A surface Si atom (bonded to H and 2 Si, and to O of the adsorbate; 1.4 Å above the adsorbate-free surface's top heavy atom) beside reacted RuO4 (split into HO3Ru (with H from the slab, on Si) and O (on Si)) on Si(110) slab with every first-layer Si singly terminated by H (adsorbed at an areal density of 0.80/nm²) was studied in r2SCAN+rVV10 (remark: other products may be lower), where its interatomic distance between bonded Si and H atoms equals 1.49 angstrom, its d_Si-Si equals 2.36 angstrom and its silicon–oxygen bond distance to the adsorbate equals 1.63 angstrom.